Simulation summary

Calculations on F on O's site next to a vacancy of O in alpha-Al2O3 in R-3c (net spin 0 μB at charge -1 and 1 μB at charge -2) with HISS (remark: the same atoms are lower as another defect; such values missed their lab check) yield a reorganization energy in charge state -1, from the optimized geometry of charge state -2 of 1.55 eV, a Huang-Rhys parameter for charge state -1, from the relaxed geometry of charge state -2 of 26, an energy of the effective phonon mode at charge -1, 1D configuration coordinate for the -1/-2 transition of 51 meV, a reorganization energy in charge state -2, from the optimized geometry of charge state -1 of 1.49 eV, a Huang-Rhys parameter for charge state -2, from the relaxed geometry of charge state -1 of 25 and an energy of the effective phonon mode at charge -2, 1D configuration coordinate for the -1/-2 transition of 51 meV.
With r²SCAN+rVV10, we obtain for tin oxide (SnO) in P4/nmm (litharge structure, in tension along [001], other stresses relaxed) a gap between the layers (at 13.1% tensile strain) of 3.061 Å, a gap between the layers (at 13.8% tensile strain) of 3.088 Å, a gap between the layers (at 15% tensile strain) of 3.146 Å, a gap between the layers (at 17.5% tensile strain) of 3.261 Å and a gap between the layers (at 20% tensile strain) of 3.377 Å.
With PBEsol on r²SCAN geometries, we obtain for an Zr atom dissolved interstitially in amorphous Cu$_{50}$Zr$_{50}$ (relaxation started from the biggest holes in the network, averaged over sites) (remark: the same calculation in r2SCAN missed its lab check; a learned potential made the glass; single hops understate the barrier to diffusion) a minimum single-hop barrier of 1.24 eV.
With RPBE on r²SCAN geometries, we obtain for substitutional Pd on the Al site (Pd$_{\mathrm{Al}}$) in ScAl intermetallic in Pm$\bar{3}$m (Δμ$_i$ ≤ 0 and vacancy E$_f$ ≥ 0 as the only bounds on the rich limits, no limits from other compounds) (remark: not checked against measurements) a heat of solution of bulk palladium at the Sc-rich limit of -1.56 eV and a heat of solution of bulk palladium at the Al-rich limit of -0.70 eV.
Calculations on a C atom (bonded to 2 H, C and Zn, and to Hf of the surface) of intact adsorbed ZnEt2 on fluorinated monoclinic HfO$_2$(001) surface with 7.6 bridging F atoms per nm² (adsorbate coverage of 0.95 per nm²) with PBEsol ΔSCF on r²SCAN+rVV10 geometries (remark: its lab check passed, but had no case like this; one of several forms of this termination; the surface is metastable, as it has a lower form) yield a BE(C 1s) relative to E$_{vac}$ of the surface prior to adsorption (single-line experimental calibration) of 289.41 eV.
Calculations on a Si atom (bonded to N and 3 C; one of 2 alike) of intact adsorbed SiMe3(NHSiMe3) on bare Ge(100), with buckled dimers (p(2×2)) (coverage 0.78 per nm²) with HSE06 ΔSCF on r²SCAN+rVV10 geometries (remark: not checked against measurements) yield a Si 2p3/2 core-level shift relative to Si bonded to N and 3 C in gas-phase SiMe3(NHSiMe3) of 0.20 eV.
Calculations on the ligand transfer F* + Al(NMe2)3 → NMe2* + AlF(NMe2)2, which hands NMe2 to a top La atom (originally bonded to 9 F) on LaF3(0001) (1.33 nm² cell) with rev-vdW-DF2//r²SCAN+rVV10 (remark: r2SCAN+rVV10 missed its lab check on barriers; a lower path may exist; no saddle was found; the barrier may be largely the molecule's release from another site) yield an intrinsic barrier from the adsorbed state of 2.44 eV and an overall activation barrier including product desorption (maximum energy increase from any state to a subsequent one) of 2.44 eV.
With r²SCAN+rVV10//rev-vdW-DF2, we obtain for Ir(CH2CHCH2)3 adsorbed on Ir(211) precovered with 5.5 H per nm² (1.82 nm² cell) (remark: the same calculation in rev-vdW-DF2 missed its lab check on clean surfaces) an E$_{ads}$ (negative if bound) of -4.45 eV and an adsorption energy relative to that on the clean surface (positive = destabilized) of 1.87 eV.
Calculations on a C–H defect pair (C$_{\mathrm{N}}$–H$_{\mathrm{i}}$) in β-Si$_3$N$_4$ (N site type: 3 × Si at mean 1.73 Å, spin polarization 0 μB at q = +2 and 1 μB at q = +1, metastable minimum used for q = +1) with HISS (remark: one charge is never the lowest (negative U); the pair isn't bound at some charges; one vibration describes it poorly; such values missed their lab check) yield a Huang-Rhys parameter for charge state +2, from the relaxed geometry of charge state +1 of 21, an energy of the effective phonon mode at charge +2, 1D configuration coordinate for the +2/+1 transition of 73 meV, a Huang-Rhys parameter for charge state +1, from the relaxed geometry of charge state +2 of 74, an energy of the effective phonon mode at charge +1, 1D configuration coordinate for the +2/+1 transition of 49 meV and a PL band width W(0 K) for electron capture by the +2 state of 0.81 eV.
Calculations on Ge_Zr in a-ZrB$_2$ (average over sites) with PBEsol on r²SCAN geometries (remark: not checked against measurements; a learned potential made the glass) yield a substitutional defect formation energy (bulk Ge and bulk Zr reservoirs) of 3.09 eV.
With hybrid DFT (HSE06), we obtain for a Si-on-C antisite defect adjacent to substitutional vanadium on the Si site in 4H-SiC (4H polytype, charge +2, spin 1/2, on the hexagonal site of C and the hexagonal site of Si, about Cs symmetry, nucleus: C with 4 Si at 1.86 to 1.89 Å, 4.03 Å from the atom with the most spin) a ¹³C isotropic hyperfine parameter a$_{iso}$ of 5.01 MHz, an anisotropic ¹³C HFC A$_{aniso}$ (A∥ = A$_{iso}$ + 2A_aniso) of 0.91 MHz, a net spin within the atom's Voronoi cell of 0.007 electrons, a s-projected spin magnetization within the atom's PAW sphere of 0.001 electrons and a p-orbital spin population in the atom's PAW sphere of 0.004 electrons.
Calculations on a rocksalt MgO/ZnO (110) superlattice (2 and 1 cation planes in turn, stress-free, space group Immm) with DFT-PBEsol (remark: not checked against measurements) yield a calculated VBM–CBM gap of 2.83 eV.
With BEEF-vdW on rev-vdW-DF2 geometries, we obtain for an ordered monolayer of the alcohol C4H10O (R-OH → RO* + ½ H2, R = butyl) on (111) face of bare gold (grafting density 3.92 molecules/nm², 2 per simulation cell) (remark: this kind of calculation missed its lab check; such changes were mostly too negative; without the herringbone reconstruction) a work function difference (coated minus uncoated) of -0.81 eV.
Calculations on the etch step (*Si)2(*SiH)Si(NH2) + H2O(g) + H2O(g) → (*Si)2Si(NH2)(OH) + *SiH2 + H2O(g) (H2O breaking the Si-Si dimer bond, with a second H2O as the proton's relay) on (100)-oriented silicon (2×1 surface, 1 NH$_2$ + 1 H on each dimer, all NH$_2$ on one side of the dimer row) (periodic slab with a lateral area of 1.18 nm²) with r²SCAN+rVV10 (remark: the saddle may be that of another motion; so low a frequency is only rough) yield a TS imag. freq. (lower limit) of 143 cm-1.
Calculations on gaseous CdBr2 in the saturated vapor over solid CdBr2 (layered structure, space group R-3m, 1 formula unit per primitive cell) with PBE0-D4//rev-vdW-DF2 (remark: the same calculation in rev-vdW-DF2 missed its lab check on differences between like compounds; melting and decomposition are ignored; the volume may be wrong, to judge by measurements) yield a y$_i$ at T$_{sat}$(1 Torr) of 1.
With HISS, we obtain for interstitial O in amorphous Ga-Zn oxide (Ga:Zn = 1:1) (at a site where it rests at charge 0 as a peroxide ion, with O bonded to Ga at 1.92 Å, Ga at 1.93 Å, and O bonded to Zn at 2.04 Å, Zn at 2.13 Å) (remark: a learned potential made the glass; not checked against measurements, and a related check on crystals missed; one site in one model; may include the glass's own relaxation; includes a lasting rearrangement of the glass) a (2-/0) transition level below the conduction band of 1.88 eV and a (2-/0) transition level above the valence band of 1.88 eV.
Calculations on substitutional Pd on the vanadium site (Pd$_{\mathrm{V}}$) in vanadium nitride (V$_2$N) in P$\bar{3}$1m (Δμ$_i$ ≤ 0 and vacancy E$_f$ ≥ 0 as the only bounds on the rich limits, no limits from other compounds) with DFT (r2SCAN) (remark: not checked against measurements) yield a heat of solution of bulk palladium at the V-rich limit of 3.02 eV and a heat of solution of bulk palladium at the N-rich limit of 1.37 eV.
Calculations on initially clean Rh(100) after adsorption of 7.0 Cl atoms per nm² (lateral cell area of 1.15 nm²) with r²SCAN+rVV10 (remark: its electronic state is in doubt; r2SCAN+rVV10's magnetism here may be an artefact; this method missed its lab check on level shifts) yield a Φ of 4.82 eV and a Φ(modified) − Φ(unmodified) of -0.38 eV.
Calculations on an H atom (neighbours Zn at 1.60 Å (which has 2 O), Zn at 1.70 Å (3 O); nearest O at 2.17 and 2.61 Å) at an O vacancy with one H 2.5 Å away (charge -1; as H on metal; the missing O was bonded to 1 In and 3 Zn; the metals nearest to the vacant site are Zn at 1.5 Å, Zn at 1.7 Å, In at 2.1 Å, Zn at 2.1 Å and Zn at 3.1 Å) in In-Zn-O in the amorphous phase (In:Zn at. ratio 1:3) with LAK on r²SCAN geometries (remark: such values missed their lab check, which had only other elements; a learned potential made the glass; it may ionize in a larger cell; metals trap two of the electrons, and in HSE06 such forms are almost never as stable as charge +1) yield a ²H C_Q of 0.066 MHz and an electric field gradient asymmetry parameter of 0.44.
Calculations on Al on Ga's site next to Be on Ga's site in β-Ga2O3 in C2/m (charge -1, on the Ga site with 6 O at 1.94 to 2.07 Å and the Ga site with 4 O at 1.84 to 1.87 Å, atom: Al with 6 O at 1.87 to 1.99 Å, part of the defect) with PBEsol ΔSCF on r²SCAN geometries (remark: such values missed their lab check, which had only other elements) yield an Al 2p core-level shift with respect to Al_Ga in the 0 charge state of -0.39 eV.
Calculations on a slab model of the tetragonal ZrO$_2$ (112) surface (P42/nmc, free-standing, 8 cation layers) (O exchanged for NH on both surfaces at 1 per 37 Å² each, indexed to lattice parameters 3.6, 3.6 and 5.2 Å) with r²SCAN+rVV10 (remark: not checked against measurements) yield a mean N–cation distance for 4-fold cation-coordinated N inside the film of 2.14 Å and a mean Bader partial charge of 4-fold cation-coordinated N in the film interior of -1.64 e.
Calculations on an O atom (bonded to 1 In, 1 Ga and 1 Zn; 3.34 Å from the defect) at interstitial H (charge -1; as a hydroxyl; nearest metals Zn at 2.6 Å, In at 2.7 Å, Ga at 3.4 Å, Ga at 3.5 Å and Zn at 3.6 Å) in a-InGaZnO$_4$ (low density, 5.24 g/cc) with LAK on r²SCAN geometries (remark: such values missed their lab check; a learned potential made the glass; metals trap two of the electrons, and in HSE06 such forms are almost never as stable as charge +1; includes a lasting rearrangement of the glass) yield a C_Q(¹⁷O) of 3.55 MHz.
Calculations on the gas-phase reaction Mg(OtBu)2 + NH3 → Mg(NH2)(OtBu) + tBuOH with transition-state theory on PBE0-D3(BJ) (remark: not checked against measurements; the saddle lies below the separated products; the reactants first form a complex; the barrier from the reactants' complex may be much higher) yield a decadic logarithm of the rate per molecule (s⁻¹) at T = 200 °C with 100 Pa of the co-reactant of 3.0, a decadic logarithm of the rate per molecule (s⁻¹) at T = 300 °C with 100 Pa of the co-reactant of 4.1 and a decadic logarithm of the rate per molecule (s⁻¹) at T = 400 °C with 100 Pa of the co-reactant of 5.0.
Calculations on the band of the symmetric stretch of H bonded to Ru and Si (mixed with the antisymmetric stretch of H bonded to Ru and Si; 2 modes per cell) at the reacting site before the step SiH2Cl* → SiH2* + Cl* (earlier: SiH2Cl2 dissociates at its bond to Cl) on clean (0001) surface of ruthenium (lateral cell size 1.0 nm²) with DFT-PBEsol (remark: not checked against measurements; two H had left the Si atom beforehand, which the equation doesn't show) yield an absolute IR intensity A per cell (E-field perpendicular to the surface) of 5.9 km/mol.
With PBEsol at r²SCAN's lattice, we obtain for an Al–N defect pair (Al$_{\mathrm{Zn}}$–N$_{\mathrm{Te}}$) in zinc telluride (ZnTe) in F$\bar{4}$3m (charge 0, C3v symmetry, local vibrational mode: the 2nd highest of 4 found about its light atoms, 2-fold degenerate) (remark: further local modes may be missing) a harmonic frequency calculated in the 64-atom host supercell with one k-point of 438 cm-1.
With RPBE on r²SCAN geometries, we obtain for one impact of a neutral 25 eV H atom on reconstructed F-terminated a-SiO$_2$ surface (at normal incidence, lateral offsets 0.56 Å from F (1.4 Å down from the top) and 0.92 Å from Si (2.3 Å down from the top), surface at 0 K, at F$_{max}$ on the projectile) (remark: not checked against measurements; one trajectory, not a mean; a learned potential made the glass) an E$_{pot}$ relative to the resting slab plus the isolated projectile of 20.12 eV.
With r²SCAN+rVV10, we obtain for one S atom on free-standing monolayer 1H-WSe2 with two Se vacancies, one in each face and as close as they can be (at the transition state for passing through) (remark: bonds of the sheet break open) a highest harmonic wavenumber of the guest with the sheet frozen of 469 cm-1, a harmonic vib. freq. of the guest (2nd highest, frozen host) of 466 cm-1 and a harmonic wavenumber of the guest with the sheet held still, 3rd highest mode, negative if imaginary of -102 cm-1.
Calculations on Si on As's site next to a vacancy of As in zinc-blende GaAs in F-43m (net spin 1 μB at charge -1 and 0 μB at charge -2, in a metastable form at charge -1) with HISS (remark: one charge is never the lowest (negative U); the pair isn't bound at some charges; this method missed its lab check) yield a (2-/1-) double acceptor level above the valence band of 1.28 eV and a (2-/1-) double acceptor level below the conduction band of 0.44 eV.
With ωB97M-V/C-PCM//B3LYP-D4, we obtain for the aqueous reaction NH2OH + H16O2Si10 (SMILES O[Si]1(O)[SiH]2[SiH2][SiH]3[SiH2][SiH]([SiH2]2)[SiH2][SiH]1[SiH2]3) → H19NO3Si10 (SMILES NO[Si](O)(O)[SiH]1[SiH2][SiH]2[SiH2][SiH2][SiH2][SiH]([SiH2]2)[SiH2]1) (un-ionized molecules at 1 M in pure water, without explicit solvation) (remark: checked against only a few measurements) a G(products) − G(reactants) at 25 °C of -64.5 kJ mol⁻¹.
With HISS, we obtain for missing oxygen atom in amorphous Ga-Sn-Zn oxide with Ga, Sn and Zn in the atomic ratio 1:2:4 (E$_F$ at the CBM, referenced to ½O$_2$) (remark: a learned potential made the glass; not checked against measurements; some of its traps are shallow in r2SCAN, and may ionise in a larger cell) a site-to-site standard deviation of the formation energy in charge state 0 of 0.74 eV.
Calculations on Rh on Pb's site in Pb2ZrTiO6 in R3m (on the 3a site with 9 O neighbours at a mean 2.77 Å) with G₀W₀@r²SCAN + r²SCAN relaxation energies (remark: less sure for a partly filled d or f shell; the host's gap is unsure; not converged with the cell's size; not checked against measurements) yield a (1+/2+) double donor level above the valence band of 0.67 eV.
With TASK, we obtain for O-vacancy defect near the interface of an amorphous La$_2$O$_3$ film on amorphous HfO$_2$ (a-HfO$_2$ side, 0.4 Å from interface 2, local coordination 3 Hf + 1 La) (remark: one site in one model; a metastable level in HSE06; not converged with the cell's size; a lower structure may be missing; the same calculation in HSE06 missed its lab check) an E(+2/+1) − E$_V$, with E$_V$ of amorphous La$_2$O$_3$ of 3.41 eV.